{"compound": "β-Si3N4", "space_group": "P63/m", "system": "carbon-oxygen pair (C(N)–O(i)), charge-state-specific ground-state geometry", "method": "DD-r2SCAN", "remark": "not checked against measurements", "V_rel (q = -1, E_F = VBM) [Å^3]": 4.0, "relaxation volume for q = -1, E_F at the CBM [Å^3]": 1.7, "sensitivity of the defect formation energy to biaxial tensile strain in the (001) plane, charge state -1, electron chemical potential at the VBM [meV/%]": -6, "strain sensitivity of the defect formation energy under [100] uniaxial tensile stress, signed minimum over orientations (q = -1, Fermi level at VBM) [meV/%]": -36, "formation energy change per unit tensile strain under [100] uniaxial stress, highest value over orientations, q = -1, E_F at the valence band maximum [meV/%]": 50}
{"compound": "4H-SiC", "space_group": "P63mc", "system": "B on Si's site next to F on C's site, 4H polytype, charge +2, Cs symmetry, local vibrational mode: the highest of 2, mostly of atoms other than the defect's B and F, in a phonon gap", "method": "HSE06 at r2SCAN's lattice", "remark": "its lab check passed, but had no case like this", "harm. freq. [cm^-1]": 704}
{"compound": "an adatom of O on free-standing monolayer 2H-WSe2", "method": "rev-vdW-DF2", "remark": "the same atoms are lower as another defect; not checked against measurements", "formation enthalpy of the neutral defect with respect to O2(g) [eV]": 0.37}
{"compound": "near-interface H interstitial at coherently strained Al0.5Ga0.5N on GaN(0001)", "system": "2.4 Å into the Al0.5Ga0.5N from interface 1, the Ga face, (0001), of GaN against Al0.5Ga0.5N, bonded to 1 N at charge +1, bonded to 2 Al + 1 Ga at charge -1, Fermi level at the VBM of GaN, against H2 molecules", "method": "HISS", "remark": "one site in one model; not checked against measurements", "formation energy for a defect charge of 0 [eV]": 3.10, "formation energy for a defect charge of -1 [eV]": 5.37}
{"compound": "C at the Σ13 (320)[001] symmetric tilt grain boundary in fcc Cu", "system": "1 solute atom per 0.69 nm²", "method": "RPBE", "remark": "only its sign in r2SCAN was checked against measurements", "free-surface minus interface segregation energy per solute atom (Rice-Wang, negative = embrittling), with the most stable site on either fracture surface [eV]": -0.01}
{"compound": "clean molybdenum (110) surface", "system": "MoO2Cl2 adsorbed on a full inhibitor layer of thiophene (bound by thiophene → C4H4S*; 2.6 per nm²), 1.54 nm² of surface per supercell", "method": "transition-state theory on r2SCAN+rVV10", "remark": "not checked against measurements; with estimated vibrations", "Arrhenius desorption activation energy of the intact molecule at 400 °C [eV]": 2.18, "log10 of the desorption prefactor of the molecularly adsorbed species in s⁻¹ at 400 °C": 18.2, "log10 of the molecular desorption rate constant in s⁻¹ at 250 °C": -2.8, "log10 of the molecular desorption rate constant in s⁻¹ at 400 °C": 1.9, "log10 of the molecular desorption rate constant in s⁻¹ at 550 °C": 4.8}
{"compound": "amorphous SiO2 with 4.1 OH per nm²", "system": "band of the bend of OH bonded to Si (mixed with the antisymmetric Si-O stretch of OH bonded to Si; motion of the slab's own bonds; the 2nd highest in wavenumber of 4 such; one mode per cell) at the reacting site before the step O-H* + HfCl4 → O-HfCl3* + HCl, 1.5 nm² cell", "method": "GGA-PBEsol", "remark": "not checked against measurements; one small patch, and a learned potential made the glass", "out-of-plane IR intensity per cell [km/mol]": 4.0}
{"compound": "a-Al2O3 (7.2 F/nm²)", "system": "surface Al atom (bonded to F and 4 O, and to Cl of the adsorbate; 1.8 Å below the adsorbate-free surface's top heavy atom) beside intact adsorbed SiH2Cl2, at a coverage of 0.90/nm²", "method": "PBEsol ΔSCF on r2SCAN+rVV10 geometries", "remark": "its lab check passed, but had no case like this; one small patch, and a learned potential made the glass; the surface is metastable, as it has a lower form", "Al 2p3/2 binding energy shift relative to the substrate peak [eV]": 0.64}